DFT results

Calculations on the (100) surface of PbHfF8 (space group Amm2) with band alignment in G0W0 (on r2SCAN's bands) yield an IP (G0W0) of 13.49 eV and an E_vac − E_CBM (G0W0, most stable face) of 8.69 eV.

With band alignment in G0W0 (on r2SCAN's bands), we obtain for the (100) facet of Li2BaTiS4 (space group I-42m, tetragonal) an IP (G0W0) of 7.64 eV and an E_vac − E_CBM (G0W0, most stable face) of 3.86 eV.

Calculations on the (0001) facet of PbMgGe2Cl14 (space group P-31c, trigonal) with band alignment in G0W0 (on r2SCAN's bands) yield an IP (G0W0) of 10.02 eV and a G0W0 electron affinity of 5.88 eV.

With band alignment in G0W0 (on r2SCAN's bands), we obtain for the (001) facet of ordered Li2Hg0.25Cd0.75Cl4 (space group Pm, monoclinic) an IP (G0W0) of 10.10 eV and an E_vac − E_CBM (G0W0, most stable face) of 5.15 eV.

Calculations on the (0001) facet of LiGaP2S6 (space group P312, trigonal) with band alignment in G0W0 (on r2SCAN's bands) yield an IP (G0W0) of 7.40 eV and an E_vac − E_CBM (G0W0, most stable face) of 4.57 eV.

With band alignment in G0W0 (on r2SCAN's bands), we obtain for the (11-20) facet of Mg3MoO6 (space group R3, rhombohedral) an IP (G0W0) of 8.82 eV and an E_vac − E_CBM (G0W0, most stable face) of 4.37 eV.

Calculations on the (001) facet of PbF4 (space group I4/mmm, tetragonal) with band alignment in G0W0 (on r2SCAN's bands) yield an IP (G0W0) of 12.69 eV and an E_vac − E_CBM (G0W0, most stable face) of 7.92 eV.

Calculations on the (0001) facet of NaGaP2S6 (space group P312, trigonal) with band alignment in G0W0 (on r2SCAN's bands) yield an IP (G0W0) of 7.54 eV and an E_vac − E_CBM (G0W0, most stable face) of 4.73 eV.

With band alignment in G0W0 (on r2SCAN's bands), we obtain for the (001) surface of BaTeO3 (space group P21/m) an IP (G0W0) of 6.42 eV and an E_vac − E_CBM (G0W0, most stable face) of 1.69 eV.

In experiments on ZnO (P63mc), the ionisation energy is 7.82 eV (photoemission threshold). In experiments on ZnO (wurtzite, P63mc), the electron affinity is 4.35 eV. With band alignment in G0W0 (on r2SCAN's bands), we obtain for the (110) facet of zinc-blende ZnO an IP (G0W0) of 7.48 eV and an E_vac − E_CBM (G0W0, most stable face) of 4.72 eV.

With band alignment in G0W0 (on r2SCAN's bands), we obtain for the (10-17) facet of NaAs4O6Br (space group R3m, rhombohedral) an IP (G0W0) of 7.88 eV and an E_vac − E_CBM (G0W0, most stable face) of 2.46 eV.

With band alignment in G0W0 (on r2SCAN's bands), we obtain for the (010) facet of InSbO4 (space group P2/c, monoclinic) an IP (G0W0) of 8.87 eV and an E_vac − E_CBM (G0W0, most stable face) of 5.42 eV.

With band alignment in G0W0 (on r2SCAN's bands), we obtain for the (01-12) facet of α-quartz-type GaAsO4 an IP (G0W0) of 10.85 eV and an E_vac − E_CBM (G0W0, most stable face) of 4.22 eV.

With band alignment in G0W0 (on r2SCAN's bands), we obtain for the (101) facet of PbSnF8 (space group I-4m2, tetragonal) an IP (G0W0) of 12.63 eV and an E_vac − E_CBM (G0W0, most stable face) of 7.27 eV.

Calculations on the (001) surface of LiClO3 (space group C2/m) with band alignment in G0W0 (on r2SCAN's bands) yield an IP (G0W0) of 9.23 eV and an E_vac − E_CBM (G0W0, most stable face) of -0.40 eV.

With band alignment in G0W0 (on r2SCAN's bands), we obtain for the (001) facet of NbO2Cl (space group P2_1/m, monoclinic) an IP (G0W0) of 9.35 eV and a G0W0 electron affinity of 4.90 eV.